Computed values

crystal; symmetry; case; theory; remark; result
Fe4CoSb4; I4/m; -; SOGGA; doubtful: it includes the strain energy of another functional's geometry; heat of formation 0.0 eV atom⁻¹
ordered Hg0.2Zn0.8S0.4Te0.6; Cm; -2.25% biaxial strain in the (001) plane; CHGNet 0.3.0+D3(BJ) (machine-learned potential); -; cell volume per atom 25 Å³ per atom
H6NiO3F3; R3m; -; vdW-DF-C09; -; calculated band gap Eg 0.0 eV
Lu2ScNbO7; Cmcm; -; HSE06; -; calculated band gap Eg 4.3 eV
Li2TlAsS4; I-42m; -; PET-OMat-S (machine-learned potential); -; heat of formation -0.7 eV atom⁻¹
NbRu2Al; P4/mmm; -1% biaxial strain in the (100) plane; r2SCAN; -; "D(E) averaged from about 0.2 eV below to about 0.2 eV above EF 0.285 states/eV per atom; average Fermi velocity 4.661 10⁵ m/s; strain energy 4.538 meV/atom; mean in-plane stress σ∥ (positive = tensile) -4.739 GPa"
TaV7; I4/mmm; +4.5% shear strain between [001] and [100]; HSE06; doubtful: the k-mesh, or the interpolation on it, may be too coarse; "strain energy -3.612 meV/atom; shearing stress -1.461 GPa"
Fe5Pt4Ni; P4/mmm; -; PBEsol; -; "D(E) averaged from about 0.2 eV below to about 0.2 eV above EF 0.691 states/eV per atom; spin polarization near EF -40.73 %; Hill-averaged shear modulus GH 109.4 GPa; polycrystalline Young's modulus (Hill) 282.8 GPa; elastic tensor component C11 449.9 GPa; elastic tensor component C12 85.56 GPa"
TiTa4Hf5; P4/mmm; -; PET-OMat-S (machine-learned potential); -; minimum optical phonon frequency ω_min at the Γ point (imaginary modes negative) 35.59 cm-1
BaOsGeO6; P312; +2.4% shear strain between [1-100] and [11-20]; PBEsol; -; calculated band gap Eg 0.0 eV
Zr3Pt2NiGe3; P3m1; on the lattice of Ti3Pt2NiGe3; MS2; -; calculated direct gap Eg,dir 1.376 eV
ZnSb2Te; R3m; -; HSE06+D3(BJ); -; "calculated direct gap Eg,dir 0.653 eV; direction-averaged hole mass mh (harmonic mean) 0.251 m0"
Rh2Cu3; R-3m; -; PBEsol+SOC; -; D(E) averaged from about 0.2 eV below to about 0.2 eV above EF 0.868 states/eV per atom
Au6InSb; Pmm2; +3% uniaxial strain along [100]; PET-MAD-S 1.6 (machine-learned potential); doubtful: it relaxed to a cell whose proportions differ from the given one's by over 8%; "strain energy 1.392 meV/atom; applied uniaxial stress (σ > 0 for tension) 0.651 GPa"
TiNbO4; I-4m2; +6.75% shear strain between [100] and [001]; SCAN; -; "D(E) averaged from about 0.2 eV below to about 0.2 eV above EF 0.350 states/eV per atom; spin polarization near EF 76.74 %; max. atomic spin moment ms 0.520 Bohr magnetons"
C2H9N4O4As; Cc; at 0.5 GPa; r2SCAN+D3(BJ); -; calculated band gap Eg 5.4 eV
FeZn6Ga6; C2/m; -; MACE-MPA-0 (machine-learned potential); doubtful: it relaxed to a cell whose proportions differ from the given one's by over 8%; cell volume per atom 16 Å³ per atom
VCu2Ge; I4/mmm; -; LDA; -; "D(E) averaged from about 0.2 eV below to about 0.2 eV above EF 0.816 states/eV per atom; average Fermi velocity 3.362 10⁵ m/s"
AuAgSn4; R-3m; -; r2SCAN; -; D(E) averaged from about 0.4 eV below to about 0.4 eV above EF 0.406 states/eV per atom
CeNbO4; C2/c; -; HSE06; -; magnetization M 0.2 μB/atom
ordered Mg0.5Zn0.5Co2S4; F-43m; -; evGW@r2SCAN; -; calculated direct gap Eg,dir 1.863 eV
SrSn2Te3; P-3m1; -; PET-OMat-S (machine-learned potential); -; minimum optical phonon frequency ω_min at the Γ point (imaginary modes negative) 33.46 cm-1
Ti2ZnN MAX phase; -; +1% biaxial strain in the (0001) plane; PBEsol; -; cell volume per atom 13 Å³ per atom
Fe3Cu; Pm-3m; -; r2SCAN; -; max. atomic spin moment ms 2.844 Bohr magnetons
NbPt4Se10; C2/m; -; r2SCAN+rVV10; -; "ρ 8.281 g/cm^3; average distance from each atom to its closest neighbor 2.525 Å; b 3.686 Å; lattice parameter c 13.92 Å; β (conventional cell) 94.89 deg; mean distance d_avg of the 6 nearest atoms from the Nb site 2.604 Å"
LaBi2; Cmce; -; r2SCAN; doubtful: it includes the strain energy of another functional's geometry; relative energy vs. the Cmcm polymorph -7.59 meV/atom
La2Co2Si; R-3m; -; MACE-MPA-0 (machine-learned potential); without LO-TO splitting; ω_max(Γ) 359 cm-1
Cr2Ru5Rh5; P4mm; P4mm order with 62% unlike pairs; rVV10; doubtful: it includes the strain energy of another functional's geometry; configurational energy (Pmmm ordering taken as zero) -1.747 meV/atom
V2Al5Fe; Cmmm; at 10 GPa; r2SCAN; -; magnetization M 0.6 μB/atom
LaMnSiN; P4/nmm; -; PBEsol; -; "lattice constant a 3.771 Å; lattice parameter c 8.560 Å; ρ 6.438 g/cm^3; average distance from each atom to its closest neighbor 2.093 Å; shortest Si–neighbor distance in the first coordination shell 1.786 Å; longest center-to-vertex distance in the Si coordination polyhedron 1.786 Å"
ordered Hf0.75Ti0.25RhSi; P-1; -; PET-OMAD-S (machine-learned potential); -; bulk modulus B0 180 GPa
NbVRu3Si2; R3m; -; r2SCAN; -; cell volume per atom 15 Å³ per atom